DFT results

crystal	case	theory	remark	result
methylated amorphous SiO$_2$ with 2.8 × 10¹⁴ Si-CH$_3$/cm² and 1.4 × 10¹⁴ OH/cm² (SiOCH model)	iodoethane adsorbed, surface cell area 1.45 nm²	transition-state theory on ωB97M-V//r2SCAN+rVV10	not checked against measurements; one patch of a glass that a learned potential made; the slab may have a lower form	Arrhenius E$_a$ for molecular desorption at 250 °C 0.47 eV; log10 of the first-order rate constant for molecular desorption in s⁻¹ at 150 °C 10.9; log10 of the first-order rate constant for molecular desorption in s⁻¹ at 250 °C 12.0; log10 of the first-order rate constant for molecular desorption in s⁻¹ at 350 °C 12.7
amorphous Al$_2$O$_3$ surface bearing 7.2 OH groups per nm²	tetrakis(dimethylamido)molybdenum adsorbed on a full inhibitor layer of acetylacetone (enol) (bound by Hacac + OH* → C5H7O2* + H2O; 3.6 per nm²), less one molecule per cell,, surface cell area 1.11 nm²	transition-state theory on optB88-vdW//r2SCAN+rVV10	not checked against measurements; one patch of a glass that a learned potential made; the slab has a lower form; with estimated vibrations	Arrhenius E$_a$ for molecular desorption at 250 °C 0.93 eV; log10 of the first-order rate constant for molecular desorption in s⁻¹ at 150 °C 7.6; log10 of the first-order rate constant for molecular desorption in s⁻¹ at 250 °C 9.7; log10 of the first-order rate constant for molecular desorption in s⁻¹ at 350 °C 11.1
clean W(110) surface	HfCl4 adsorbed on a full inhibitor layer of HCOOH (bound by HCOOH → CHO2* + ½ H2; 7.4 per nm²), surface cell area 1.48 nm²	transition-state theory on r2SCAN+rVV10	not checked against measurements; with estimated vibrations	Arrhenius E$_a$ for molecular desorption at 250 °C 1.58 eV; log10 of the frequency factor for molecular desorption in s⁻¹ at 250 °C 18.3; log10 of the first-order rate constant for molecular desorption in s⁻¹ at 150 °C -0.5; log10 of the first-order rate constant for molecular desorption in s⁻¹ at 250 °C 3.1; log10 of the first-order rate constant for molecular desorption in s⁻¹ at 350 °C 5.5
bare C54-phase TiSi$_2$(001)	bis(acetylacetonato)dioxomolybdenum adsorbed, surface cell area 1.57 nm²	transition-state theory on rev-vdW-DF2//r2SCAN+rVV10	not checked against measurements; includes a rearrangement of the surface; the slab has a lower form	Arrhenius E$_a$ for molecular desorption at 250 °C 4.16 eV; log10 of the first-order rate constant for molecular desorption in s⁻¹ at 150 °C -27.2; log10 of the first-order rate constant for molecular desorption in s⁻¹ at 250 °C -17.7; log10 of the first-order rate constant for molecular desorption in s⁻¹ at 350 °C -11.3; log10 of the first-order rate constant for molecular desorption in s⁻¹ at 450 °C -6.7
NH$_2$/NH-terminated amorphous Si$_3$N$_4$ (4.3 NH$_2$/nm², 4.3 NH/nm²)	MoO2Cl2 adsorbed on a full inhibitor layer of CF3C2H4SH (bound by CF3C2H4SH + NH2* → C3H4SF3* + NH3; 3.4 per nm²), less one molecule per cell,, surface cell area 1.16 nm²	transition-state theory on optB88-vdW//r2SCAN+rVV10	not checked against measurements; one patch of a glass that a learned potential made; the reference layer relaxed to a lower form; the slab has a lower form; with estimated vibrations	Arrhenius E$_a$ for molecular desorption at 400 °C 0.91 eV; log10 of the first-order rate constant for molecular desorption in s⁻¹ at 250 °C 9.5; log10 of the first-order rate constant for molecular desorption in s⁻¹ at 400 °C 11.4; log10 of the first-order rate constant for molecular desorption in s⁻¹ at 550 °C 12.6
clean Ru(0001) surface	trimethylaluminium adsorbed on a full inhibitor layer of bis(dimethylamino)dimethylsilane (bound by SiMe2(NMe2)2 → SiC6H17N2* + ½ H2; 1.9 per nm²), less one molecule per cell,, surface cell area 1.57 nm²	transition-state theory on r2SCAN+rVV10	not checked against measurements; with estimated vibrations	Arrhenius E$_a$ for molecular desorption at 250 °C 2.03 eV; log10 of the frequency factor for molecular desorption in s⁻¹ at 250 °C 18.5; log10 of the first-order rate constant for molecular desorption in s⁻¹ at 150 °C -5.7; log10 of the first-order rate constant for molecular desorption in s⁻¹ at 250 °C -1.1; log10 of the first-order rate constant for molecular desorption in s⁻¹ at 350 °C 2.1
bare Mo(110)	MoO2Cl2 adsorbed on a full inhibitor layer of (dimethylamino)trimethylsilane (bound by SiMe3(NMe2) → SiC5H14N* + ½ H2; 2.0 per nm²), 1.54 nm² cell	transition-state theory on rev-vdW-DF2//r2SCAN+rVV10	not checked against measurements; with estimated vibrations	Arrhenius E$_a$ for molecular desorption at 400 °C 1.39 eV; log10 of the first-order rate constant for molecular desorption in s⁻¹ at 250 °C 4.7; log10 of the first-order rate constant for molecular desorption in s⁻¹ at 400 °C 7.8; log10 of the first-order rate constant for molecular desorption in s⁻¹ at 550 °C 9.6
amorphous Si2N2O with 1.7 NH2, 3.4 OH and 3.4 NH per nm²	BCl3 adsorbed, 1.18 nm² cell	transition-state theory on rev-vdW-DF2//r2SCAN+rVV10	not checked against measurements; includes a surface proton's move; one patch of a glass that a learned potential made; the slab has a lower form	Arrhenius E$_a$ for molecular desorption at 250 °C 1.34 eV; log10 of the first-order rate constant for molecular desorption in s⁻¹ at 150 °C 1.9; log10 of the first-order rate constant for molecular desorption in s⁻¹ at 250 °C 4.9; log10 of the first-order rate constant for molecular desorption in s⁻¹ at 350 °C 7.0; log10 of the first-order rate constant for molecular desorption in s⁻¹ at 450 °C 8.5
hydroxylated monoclinic ZrO2(-111), with 4.5 bridging OH per nm²	tetrakis(dimethylamido)hafnium adsorbed on a full inhibitor layer of butylphosphonic acid (bound by BuPO3H2 + OH* → PC4H10O3* + H2O; 4.5 per nm²), 1.33 nm² cell	transition-state theory on r2SCAN+rVV10	not checked against measurements; the reference layer relaxed to a lower form; with estimated vibrations	Arrhenius E$_a$ for molecular desorption at 250 °C 0.65 eV; log10 of the frequency factor for molecular desorption in s⁻¹ at 250 °C 19.1; log10 of the first-order rate constant for molecular desorption in s⁻¹ at 150 °C 11.3; log10 of the first-order rate constant for molecular desorption in s⁻¹ at 250 °C 12.8
clean Ir(111) surface	RuO4 adsorbed, surface cell area 1.02 nm²	transition-state theory on r2SCAN+rVV10	a lower, reacted state exists	Arrhenius E$_a$ for molecular desorption at 250 °C 3.32 eV; log10 of the frequency factor for molecular desorption in s⁻¹ at 250 °C 17.5; log10 of the first-order rate constant for molecular desorption in s⁻¹ at 150 °C -22.1; log10 of the first-order rate constant for molecular desorption in s⁻¹ at 250 °C -14.5; log10 of the first-order rate constant for molecular desorption in s⁻¹ at 350 °C -9.4; log10 of the first-order rate constant for molecular desorption in s⁻¹ at 450 °C -5.7
amorphous Ta2O5 with 4.7 OH per nm²	tricarbonyl(2,3-dimethylbutadiene)ruthenium adsorbed, 1.27 nm² cell	transition-state theory on optB88-vdW//r2SCAN+rVV10	not checked against measurements; one patch of a glass that a learned potential made; the slab has a lower form	Arrhenius E$_a$ for molecular desorption at 250 °C 1.20 eV; log10 of the first-order rate constant for molecular desorption in s⁻¹ at 150 °C 3.9; log10 of the first-order rate constant for molecular desorption in s⁻¹ at 250 °C 6.7; log10 of the first-order rate constant for molecular desorption in s⁻¹ at 350 °C 8.5; log10 of the first-order rate constant for molecular desorption in s⁻¹ at 450 °C 9.8
Cu$_2$O(100) with 5.6 bridging OH/nm² (model of native copper oxide)	MoCl5 adsorbed on a full inhibitor layer of bis(dimethylamino)dimethylsilane (bound by SiMe2(NMe2)2 + H* → SiC4H12N* + C2H7N; 1.4 per nm²), surface cell area 1.43 nm²	transition-state theory on rev-vdW-DF2//r2SCAN+rVV10	not checked against measurements; with estimated vibrations	Arrhenius E$_a$ for molecular desorption at 400 °C 1.49 eV; log10 of the first-order rate constant for molecular desorption in s⁻¹ at 250 °C 2.5; log10 of the first-order rate constant for molecular desorption in s⁻¹ at 400 °C 5.7; log10 of the first-order rate constant for molecular desorption in s⁻¹ at 550 °C 7.8
pristine (100) surface of TiN	methoxytrimethylsilane adsorbed, surface cell area 1.16 nm²	transition-state theory on r2SCAN+rVV10	not checked against measurements	Arrhenius E$_a$ for molecular desorption at 250 °C 0.93 eV; log10 of the frequency factor for molecular desorption in s⁻¹ at 250 °C 18.5; log10 of the first-order rate constant for molecular desorption in s⁻¹ at 150 °C 7.5; log10 of the first-order rate constant for molecular desorption in s⁻¹ at 250 °C 9.6; log10 of the first-order rate constant for molecular desorption in s⁻¹ at 350 °C 11.0; log10 of the first-order rate constant for molecular desorption in s⁻¹ at 450 °C 12.0
amorphous HfO$_2$ surface bearing 6.7 OH groups per nm²	dichlorobis(cyclopentadienyl)hafnium adsorbed on a full inhibitor layer of aniline (bound by aniline + OH* → C6H6N* + H2O; 4.2 per nm²), less one molecule per cell,, surface cell area 1.19 nm²	transition-state theory on rev-vdW-DF2//r2SCAN+rVV10	not checked against measurements; one patch of a glass that a learned potential made; with estimated vibrations	Arrhenius E$_a$ for molecular desorption at 250 °C 0.65 eV; log10 of the first-order rate constant for molecular desorption in s⁻¹ at 150 °C 9.8; log10 of the first-order rate constant for molecular desorption in s⁻¹ at 250 °C 11.3; log10 of the first-order rate constant for molecular desorption in s⁻¹ at 350 °C 12.3
amorphous InGaZnO$_4$ surface bearing 6.9 OH groups per nm²	butanethiol adsorbed, surface cell area 1.16 nm²	transition-state theory on ωB97M-V//r2SCAN+rVV10	not checked against measurements; one patch of a glass that a learned potential made; the slab has a lower form	Arrhenius E$_a$ for molecular desorption at 250 °C 0.84 eV; log10 of the first-order rate constant for molecular desorption in s⁻¹ at 150 °C 8.0; log10 of the first-order rate constant for molecular desorption in s⁻¹ at 250 °C 10.0; log10 of the first-order rate constant for molecular desorption in s⁻¹ at 350 °C 11.2; log10 of the first-order rate constant for molecular desorption in s⁻¹ at 450 °C 12.1
clean Cu(111) surface	methanesulfonic acid adsorbed, surface cell area 0.88 nm²	transition-state theory on optB88-vdW//r2SCAN+rVV10	not checked against measurements	Arrhenius E$_a$ for molecular desorption at 250 °C 0.52 eV; log10 of the first-order rate constant for molecular desorption in s⁻¹ at 150 °C 10.4; log10 of the first-order rate constant for molecular desorption in s⁻¹ at 250 °C 11.6; log10 of the first-order rate constant for molecular desorption in s⁻¹ at 350 °C 12.4; log10 of the first-order rate constant for molecular desorption in s⁻¹ at 450 °C 12.9
amorphous TiO$_2$ surface bearing 4.1 OH groups per nm²	bis(ethylcyclopentadienyl)ruthenium adsorbed on a full inhibitor layer of 3-hexyne (bound by hexyne + H* → C6H11*; 2.7 per nm²), less one molecule per cell,, surface cell area 1.46 nm²	transition-state theory on r2SCAN+rVV10	not checked against measurements; one patch of a glass that a learned potential made; with estimated vibrations	Arrhenius E$_a$ for molecular desorption at 250 °C 0.97 eV; log10 of the frequency factor for molecular desorption in s⁻¹ at 250 °C 18.2; log10 of the first-order rate constant for molecular desorption in s⁻¹ at 150 °C 6.7; log10 of the first-order rate constant for molecular desorption in s⁻¹ at 250 °C 8.9; log10 of the first-order rate constant for molecular desorption in s⁻¹ at 350 °C 10.4
bare Pt(111)	MoO2Cl2 adsorbed on a full inhibitor layer of aniline (bound by aniline → aniline*; 1.8 per nm²), less one molecule per cell,, 1.67 nm² cell	transition-state theory on r2SCAN+rVV10	not checked against measurements; with estimated vibrations	Arrhenius E$_a$ for molecular desorption at 400 °C 2.00 eV; log10 of the frequency factor for molecular desorption in s⁻¹ at 400 °C 17.4; log10 of the first-order rate constant for molecular desorption in s⁻¹ at 250 °C -1.9; log10 of the first-order rate constant for molecular desorption in s⁻¹ at 400 °C 2.4; log10 of the first-order rate constant for molecular desorption in s⁻¹ at 550 °C 5.1